Formula  Case  Functional  Remark  Result
gaseous Zn(SH)2  name: bis(sulfanyl)zinc  binary-encounter-Bethe (BEB) theory on G0W0 levels//ωB97X-D3(BJ)  this method missed its lab check  maximum total electron ionization cross section σ_max 11.3 Å²
4H-SiC  Si interstitial, 4H polytype, charge +1, spin 1/2, about C1 symmetry, nucleus: Si with 4 C at 1.82 to 2.02 Å and 1 Si at 2.36 Å, with the most spin  PBEsol on HSE06 geometries  this charge is never the stable one; probably depends on the cell's size; sensitive to the k-mesh  local spin population from Voronoi analysis 0.060 electrons